Simulation summary

Formula & Space group & Method & Remark & Result \\
\hline
Li6Nb2O7 & P-1 & DFT-PBEsol & - & shear modulus (VRH average) 65.02 GPa; aggregate Young's modulus Y (VRH) 160.7 GPa; Poisson's ratio (Voigt–Reuss–Hill average) 0.235 \\
VMo2C2 & R-3m & PET-OMat-S (machine-learned potential) & - & shear modulus (VRH average) 115.0 GPa; aggregate Young's modulus Y (VRH) 300.9 GPa; single-crystal elastic constant C11 455.1 GPa; single-crystal elastic constant C12 146.3 GPa; single-crystal elastic constant C13 191.0 GPa; single-crystal elastic constant C33 387.7 GPa \\
ordered Mg$_2$Si$_{0.75}$Ge$_{0.25}$ & Pm$\bar{3}$m & DFT-PBEsol & - & shear modulus (VRH average) 43.99 GPa; aggregate Young's modulus Y (VRH) 104.5 GPa; maximum zone-centre phonon frequency ω$_{max}$ of the modelled cell 328.0 1/cm; alloy formation enthalpy from the Fm$\bar{3}$m parent compounds Mg$_2$Ge and Mg$_2$Si -0.052 meV/atom; Poisson's ratio (Voigt–Reuss–Hill average) 0.188; longitudinal sound speed in the polycrystalline material 7.055 km/s \\
ordered Hg$_{0.4}$Zn$_{0.6}$Se$_{0.2}$S$_{0.4}$Te$_{0.4}$ & Cm & Stillinger-Weber (force field) & - & shear modulus (VRH average) 26.46 GPa; aggregate Young's modulus Y (VRH) 70.57 GPa; maximum zone-centre phonon frequency ω$_{max}$ of the modelled cell 419.8 1/cm; alloy formation enthalpy from the Cm parent compounds Hg$_2$Zn$_3$Se$_3$Te$_2$ and Hg$_2$Zn$_3$S$_3$Te$_2$ -0.179 meV/atom; Poisson's ratio (Voigt–Reuss–Hill average) 0.334; longitudinal sound speed in the polycrystalline material 4.063 km/s \\
ZrTi3C2S2 & P3m1 & PET-OMat-S (machine-learned potential) & - & shear modulus (VRH average) 124.4 GPa; aggregate Young's modulus Y (VRH) 301.2 GPa; single-crystal elastic constant C11 317.2 GPa; single-crystal elastic constant C12 83.24 GPa; single-crystal elastic constant C13 112.5 GPa; single-crystal elastic constant C33 314.1 GPa \\
ordered Hf$_{0.25}$Zr$_{1.75}$S & Cm & PET-OMat-S (machine-learned potential) & - & shear modulus (VRH average) 48.94 GPa; aggregate Young's modulus Y (VRH) 128.4 GPa; maximum zone-centre phonon frequency ω$_{max}$ of the modelled cell 312.1 1/cm; alloy formation enthalpy from the P63/mmc parent compounds Hf$_2$S and Zr$_2$S 1.093 meV/atom; Poisson's ratio (Voigt–Reuss–Hill average) 0.312; longitudinal sound speed in the polycrystalline material 5.266 km/s \\
Mg$_2$CuAl & P6$_3$/mmc & EAM (force field) & - & shear modulus (VRH average) 12.46 GPa; aggregate Young's modulus Y (VRH) 34.98 GPa; single-crystal elastic constant C11 78.71 GPa; single-crystal elastic constant C12 67.84 GPa; single-crystal elastic constant C13 44.56 GPa; single-crystal elastic constant C33 77.11 GPa \\
YScCSe & R3m & DFT-PBEsol & - & shear modulus (VRH average) 67.43 GPa; aggregate Young's modulus Y (VRH) 168.3 GPa; single-crystal elastic constant C11 193.6 GPa; single-crystal elastic constant C12 74.37 GPa; single-crystal elastic constant C13 56.23 GPa; single-crystal elastic constant C33 241.3 GPa \\
ZrU3S4Se4 & Pm & MACE-MPA-0 (machine-learned potential) & - & shear modulus (VRH average) 41.90 GPa; aggregate Young's modulus Y (VRH) 110.0 GPa; maximum zone-centre phonon frequency ω$_{max}$ of the modelled cell 272.0 1/cm; alloy formation enthalpy from the Pnma parent compounds USSe and ZrSSe 22.61 meV/atom; Poisson's ratio (Voigt–Reuss–Hill average) 0.313; longitudinal sound speed in the polycrystalline material 4.298 km/s \\
ordered ZnSe$_{0.25}$S$_{0.25}$Te$_{0.5}$ & I$\bar{4}$ & Stillinger-Weber (force field) & - & shear modulus (VRH average) 33.38 GPa; aggregate Young's modulus Y (VRH) 88.25 GPa; maximum zone-centre phonon frequency ω$_{max}$ of the modelled cell 414.6 1/cm; alloy formation enthalpy from the I$\bar{4}$2d parent compounds Zn$_2$SeTe and Zn$_2$STe 0.860 meV/atom; Poisson's ratio (Voigt–Reuss–Hill average) 0.322; longitudinal sound speed in the polycrystalline material 4.926 km/s \\
TiTa$_2$Mo$_3$ & P4/mmm & PET-OMat-S (machine-learned potential) & - & shear modulus (VRH average) 29.12 GPa; aggregate Young's modulus Y (VRH) 83.27 GPa; single-crystal elastic constant C11 294.0 GPa; single-crystal elastic constant C12 150.7 GPa; single-crystal elastic constant C13 150.8 GPa; single-crystal elastic constant C33 287.7 GPa \\
CaMg2Y3 & P4/mmm & PET-OMAD-S (machine-learned potential) & - & shear modulus (VRH average) 18.39 GPa; aggregate Young's modulus Y (VRH) 46.37 GPa; single-crystal elastic constant C11 49.78 GPa; single-crystal elastic constant C12 20.84 GPa; single-crystal elastic constant C13 27.83 GPa; single-crystal elastic constant C33 38.91 GPa \\
Bi$_8$Te$_3$ & R$\bar{3}$m & rVV10 & - & shear modulus (VRH average) 18.22 GPa; aggregate Young's modulus Y (VRH) 46.48 GPa; single-crystal elastic constant C11 66.11 GPa; single-crystal elastic constant C12 24.32 GPa; single-crystal elastic constant C13 24.17 GPa \\
Ni$_7$Zn$_3$ & C2/m & DFT-r2SCAN & doubtful & shear modulus (VRH average) 75.69 GPa; aggregate Young's modulus Y (VRH) 200.0 GPa; Poisson's ratio (Voigt–Reuss–Hill average) 0.321; longitudinal sound speed in the polycrystalline material 5.632 km/s; transverse acoustic velocity v$_T$ in polycrystalline form 2.890 km/s; Debye temperature from elastic wave velocities 431.7 K \\
MgCd3SeSTe2 & Cm & PET-OMat-S (machine-learned potential) & - & shear modulus (VRH average) 14.86 GPa; aggregate Young's modulus Y (VRH) 39.72 GPa; maximum zone-centre phonon frequency ω$_{max}$ of the modelled cell 277.7 1/cm; alloy formation enthalpy from the Cm parent compounds MgCd$_3$S$_2$Te$_2$ and MgCd$_3$Se$_2$Te$_2$ 0.028 meV/atom; Poisson's ratio (Voigt–Reuss–Hill average) 0.337; longitudinal sound speed in the polycrystalline material 3.524 km/s \\
Ru$_9$Ir & P$\bar{6}$m2 & GFN1-xTB (tight binding) & - & shear modulus (VRH average) 137.8 GPa; aggregate Young's modulus Y (VRH) 339.8 GPa; single-crystal elastic constant C11 407.7 GPa; single-crystal elastic constant C12 110.2 GPa; single-crystal elastic constant C13 106.8 GPa; single-crystal elastic constant C33 445.7 GPa \\
CuAl$_5$ & Pmmm & EAM (force field) & - & shear modulus (VRH average) 46.74 GPa; aggregate Young's modulus Y (VRH) 124.4 GPa; Poisson's ratio (Voigt–Reuss–Hill average) 0.331; longitudinal sound speed in the polycrystalline material 7.016 km/s; transverse acoustic velocity v$_T$ in polycrystalline form 3.526 km/s; Debye temperature from elastic wave velocities 481.6 K \\
Mg4VO5 & I4/m & DFT-PBEsol & not the ground state & shear modulus (VRH average) 118.3 GPa; aggregate Young's modulus Y (VRH) 286.9 GPa; single-crystal elastic constant C11 325.8 GPa; single-crystal elastic constant C12 89.21 GPa; single-crystal elastic constant C13 84.13 GPa; single-crystal elastic constant C33 330.7 GPa \\
WCr$_3$Al$_2$C$_2$ & P3m1 & PET-OMat-S (machine-learned potential) & - & shear modulus (VRH average) 111.3 GPa; aggregate Young's modulus Y (VRH) 276.1 GPa; single-crystal elastic constant C11 325.7 GPa; single-crystal elastic constant C12 83.75 GPa; single-crystal elastic constant C13 116.1 GPa; single-crystal elastic constant C33 313.5 GPa \\
RbCd$_4$P$_2$As & R$\bar{3}$m & SG4 & - & shear modulus (VRH average) 22.48 GPa; aggregate Young's modulus Y (VRH) 57.40 GPa; single-crystal elastic constant C11 87.50 GPa; single-crystal elastic constant C12 37.63 GPa; single-crystal elastic constant C13 22.55 GPa \\
Y$_5$Sc$_3$As$_4$P$_4$ & C2/m & PET-OMAD-S (machine-learned potential) & - & shear modulus (VRH average) 55.18 GPa; aggregate Young's modulus Y (VRH) 137.3 GPa; maximum zone-centre phonon frequency ω$_{max}$ of the modelled cell 311.2 1/cm; alloy formation enthalpy from the R$\bar{3}$m parent compounds Y$_5$Sc$_3$As$_8$ and Y$_5$Sc$_3$P$_8$ 4.874 meV/atom; Poisson's ratio (Voigt–Reuss–Hill average) 0.244; longitudinal sound speed in the polycrystalline material 5.795 km/s \\
Rb$_2$K$_2$OBr$_2$ & I4/mmm & DFT-PBEsol & - & shear modulus (VRH average) 8.38 GPa; aggregate Young's modulus Y (VRH) 21.46 GPa; single-crystal elastic constant C11 36.70 GPa; single-crystal elastic constant C12 7.17 GPa; single-crystal elastic constant C13 7.03 GPa \\
TaIrRhZn & I-4m2 & PET-OMat-S (machine-learned potential) & - & shear modulus (VRH average) 86.17 GPa; aggregate Young's modulus Y (VRH) 229.7 GPa; single-crystal elastic constant C11 298.2 GPa; single-crystal elastic constant C12 171.3 GPa; single-crystal elastic constant C13 205.3 GPa; single-crystal elastic constant C33 306.8 GPa \\
KAuBr$_3$ & C2/m & PET-OMat-S+D3(BJ) (machine-learned potential) & - & shear modulus (VRH average) 5.62 GPa; aggregate Young's modulus Y (VRH) 15.08 GPa; Poisson's ratio (Voigt–Reuss–Hill average) 0.341; longitudinal sound speed in the polycrystalline material 2.166 km/s; transverse acoustic velocity v$_T$ in polycrystalline form 1.064 km/s; Debye temperature from elastic wave velocities 112.3 K \\